First-principles data

r2SCAN+D3(BJ) predicts that KI (Fm-3m) (at 1.5 GPa) has a harmonic mean of the directional hole effective masses of 0.928 m_0.
DFT-LDA gives rhombohedral PbTiN2 (R-3m, #166) (at 8 GPa) an average DOS within approximately ±0.2 eV of the Fermi level of 0.126 states/eV per atom.